crystal; space group; functional; long-wavelength limit of the optical refractive index n∞; ion-clamped dielectric constant; optical constant n at 589 nm; zero-frequency electronic birefringence Δn(0); 589 nm birefringence; threshold energy for direct absorption of 1 per micrometer [eV]
Cl12Cs4InSb; P4/mmm; r2SCAN+rVV10 shifted to the HSE06 gap; 1.78; 3.17; 1.85; 0.013; 0.023; 2.41